Computed values

When Ba2SnO4 (barium orthostannate) [Pbam, no. 55] is calculated with r²SCAN, the enthalpy of formation is -2.46 eV/atom.
We ran PBEsol on Sc6Sn2O [Fm-3m, no. 225] and found that its enthalpy of formation is -1.12 eV/atom.